Computed values

compound & space group & theory & result \\
\hline
RhF4 & Fdd2, No. 43 & r²SCAN & B/G ratio 1.83; longitudinal speed of sound 3.82 km s⁻¹; transverse sound velocity 2.15 km s⁻¹; average sound velocity 2.39 km s⁻¹; θD 306 K; κL,min 0.84 W m-1 K-1 \\
Ti3Zn5 & I4/mmm, No. 139 & r²SCAN & C_abs/V of a small sphere in water (400–700 nm) 16 μm²/μm³; C_abs/V of a small sphere in water (700–1350 nm) 5.0 μm²/μm³ \\
La2MgNi3Ga4 & P-4m2 & r²SCAN & Drude plasma energy ħΩ_p 3.86 eV; rms Fermi velocity ⟨v_F²⟩^(1/2) 3.99 ×10⁵ m/s; interconnect figure of merit ρλ 13.8 ×10⁻¹⁶ Ω m²; min. plasma freq. 2.22 eV; ħω_p (max) 4.46 eV; product of bulk resistivity and mean free path (ρ0λ) along the optimal axis 10.4 ×10⁻¹⁶ Ω m² \\
La6RuGe2 & P-62m, No. 189 & r²SCAN & R(450 nm) 54 %; R(550 nm) 54 %; R(633 nm) 53 %; R(650 nm) 53 % \\
Y3Nb2Al9 & Immm, No. 71 & r²SCAN & Bader volume averaged over Y sites 16.6 Å3; Bader volume averaged over Nb sites 21.9 Å3; Bader volume averaged over Al sites 20.3 Å3 \\
(HCl)2(Cl2) & Cm, No. 8 & r²SCAN & r2SCAN Eg w/o SOC 2.92 eV \\
RbVO(PO4) & P212121 & r2SCAN+U & effective mass of holes in the b direction 22 mₑ \\
Mg7InSn2 & I4/mmm, No. 139 & r²SCAN & Bader volume averaged over Mg sites 9.2 Å3; Bader volume averaged over In sites 58.6 Å3; Bader volume averaged over Sn sites 60.3 Å3 \\
Sc4IrZn2Ga & R-3m & r²SCAN & avg. Im ε_inter for λ from 800 to 2500 nm 31 \\
YScAu4Zn2 & R-3m & r²SCAN & Vzz at the Zn nucleus 3.69 ×10²¹ V/m²; η of the EFG at Zn 0.00; magnitude of e²qQ/h at the Zn site 10.9 MHz; highest NQR transition frequency for Zn 3.26 MHz \\
VMoO5 & P1, No. 1 & r2SCAN+U+rVV10 shifted to the HSE06 gap & zero-frequency electronic refractive index 2.38; optical permittivity ε_opt 5.68; optical constant n at 589 nm 2.73; long-wavelength birefringence 0.341; refractive-index anisotropy at 589 nm 0.820; direct absorption onset at α = 1 μm⁻¹ 2.17 eV \\
YMgPdPt & F-43m, No. 216 & r²SCAN & density of states at the Fermi energy 0.51 per eV per atom \\
Ba2Ag2In & P4/mbm, No. 127 & r²SCAN & dNN(Ag–Ag) 2.81 Å; minimum barium–silver bond distance d_min 3.29 Å; minimum silver–indium bond distance d_min 3.40 Å \\
MoPd6Ga & P4/mmm & r²SCAN & density of states at the Fermi energy 0.42 per eV per atom \\
Pt3Sn2Sb & Cmcm, No. 63 & r²SCAN & imaginary part of the interband dielectric function at 3 eV 8.0; imaginary part of the interband dielectric function at 5 eV 9.0 \\
Ca2Cu5Ga5 & Pmmm & r²SCAN & C_abs/V of a small sphere in water (400–700 nm) 18 μm²/μm³; C_abs/V of a small sphere in water (700–1350 nm) 4.8 μm²/μm³ \\
Mg2Ga5Al & Pbam, No. 55 & r²SCAN & product of resistivity and electron mean free path along the least favourable axis 10.2 ×10⁻¹⁶ Ω m² \\
U6Mn & I4/mcm, No. 140 & r²SCAN & formation energy per atom 0.09 eV/atom \\
Y8Ge3Se4S & R-3m, No. 166 & r²SCAN & Drude plasma energy ħΩ_p 3.55 eV; rms Fermi velocity ⟨v_F²⟩^(1/2) 7.22 ×10⁵ m/s; interconnect figure of merit ρλ 28.2 ×10⁻¹⁶ Ω m²; min. plasma freq. 3.49 eV; ħω_p (max) 3.59 eV; product of bulk resistivity and mean free path (ρ0λ) along the optimal axis 27.8 ×10⁻¹⁶ Ω m² \\
NbMn4Fe & F-43m, No. 216 & r²SCAN & imaginary part of the interband dielectric function at 3 eV 21; imaginary part of the interband dielectric function at 5 eV 9.6 \\
Li3Tb2HoSe6 & C2/m, No. 12 & r²SCAN & minimum lithium–selenium bond distance d_min 2.83 Å; minimum holmium–selenium bond distance d_min 2.84 Å; minimum terbium–selenium bond distance d_min 2.86 Å \\
Ir5Ga6 & Immm, No. 71 & r²SCAN & unscreened Drude plasma energy 4.61 eV; lowest principal unscreened plasma frequency 3.34 eV; ħω of the lowest plasmon 20.39 eV; solar absorptance αs (opaque) 44 %; visible light transmittance of a 10 nm film 24 %; energy width ΔE of the hyperbolic window 0.00 eV \\
C32H28N2S4 & P-1, No. 2 & HSE06 & calculated E_gap 3.70 eV \\
Cr2Pd4Pt3 & C2/m, No. 12 & r²SCAN & N_3d(EF) of Cr in states/(eV·Cr atom) 1.32; N_4d(EF) of Pd in states/(eV·Pd atom) 0.90; N_5d(EF) of Pt in states/(eV·Pt atom) 1.04 \\